Calculated properties

YScInN3 (Imm2)
functional: DFT (PBEsol)
E − E(C2/m order, 57% unlike pairs): -0.623 meV/atom